| crystal | space group | case | lab value | theory | enthalpy of formation [eV/atom] |
|---|---|---|---|---|---|
| TaNi4Be2 | P42/mnm | - | - | r2SCAN | -0.22 |
| CsLuF₄ | #194 | - | - | HSE06 | -3.74 |
| As₂S₃ (arsenic trisulfide) | #213 | - | As2S3 (amorphous): formation enthalpy = -66.9 kJ/mol (298.15 K) | r2SCAN | -0.13 |
| CoO₂H (cobalt oxyhydroxide) | #58 | nonmagnetic calculation | - | r2SCAN+rVV10 | -1.29 |
| AgPdO₃ | #204 | - | - | r2SCAN | -0.29 |
| NaInSn | R-3 | - | - | r2SCAN | -0.11 |
| BaAs2O6 | Fd-3m | - | - | r2SCAN | -1.83 |
| Sr2SbI | R-3m | - | - | r2SCAN | -1.58 |
| Na3Co2SbO6 | C2/m | - | - | r2SCAN+U | -1.73 |
| CaMgAu5 | I-4m2 | - | - | r2SCAN | -0.57 |
| CaMnCo₃B₄ | #2 | - | - | r2SCAN | -0.32 |
| CsRbTl₂I₆ | #225 | - | - | r2SCAN+rVV10 | -0.94 |
| CsAgCoF₅ | #15 | - | - | r2SCAN | -2.20 |
| Na2Cu2IrO6 | C2/m | - | - | r2SCAN | -1.07 |
| CsNaPdAs₂ | #63 | - | - | HSEsol | -0.61 |
| Zr₂FeCo₃ | #166 | - | - | PBE | -0.33 |